Q: What does r2SCAN+rVV10 give for the reaction [C4H9S]* + MoO2Cl2 → Cl* + [C4H9S]MoO2Cl at a full inhibitor layer of butanethiol (bound by BuSH + OH* → C4H9S* + H2O; 5.5 per nm²), less one molecule per cell, on wurtzite-phase ZnO(0001) hydroxylated to a coverage of 5.6 bridge-bonded OH per nm² (1.44 nm² cell) (remark: not checked against measurements; in the adsorbed product the ligand only bridges to the surface; other bonds change too; the polar slab has an unscreened field)?
A: The reaction energy with the products still adsorbed, referenced to the separated reactants is -0.69 eV.

Task: estimate the optB88-vdW//r2SCAN+rVV10 result for the reaction O-[C3H9Si]* + MoO2Cl2 → O-MoO2Cl* + [C3H9Si]Cl at a full inhibitor layer of (dimethylamino)trimethylsilane (bound by SiMe3(NMe2) + H* → SiC3H9* + C2H7N; 3.1 per nm²) on hydroxylated monoclinic HfO2(-111) surface with 2.3 terminal and 2.3 bridging OH groups per nm² (1.31 nm² cell) (remark: not checked against measurements).
Answer: reaction energy with the products still adsorbed, referenced to the separated reactants -1.09 eV and E(separated products) − E(separated reactants) -0.77 eV

Q: What does r2SCAN+rVV10 give for the reaction Ru(tmm)(CO)3 → Ru(tmm)(CO)3* (between the inhibitors; Ru(tmm)(CO)3 = tricarbonyl(trimethylenemethane)ruthenium) at a full inhibitor layer of (dimethylamino)dimethyl(octyl)silane (bound by SiMe2(nOct)(NMe2) → SiC12H28N* + ½ H2; 1.9 per nm²) on Ru (0001), bare (1.57 nm² cell) (remark: not checked against measurements)?
A: The reaction energy with the products still adsorbed, referenced to the separated reactants is -2.93 eV.

Q: What does r2SCAN+rVV10 give for the reaction C6H13S* + H2 → HexSH + H* at a full inhibitor layer of hexanethiol (bound by HexSH → C6H13S* + ½ H2; 5.6 per nm²) on clean (100)-oriented TiN surface (1.78 nm² cell) (remark: this method missed its lab check on layers' densities and losses)?
A: The reaction energy with the products still adsorbed, referenced to the separated reactants is 1.12 eV, the E(separated products) − E(separated reactants) is 2.38 eV and the product desorption energy is 1.27 eV.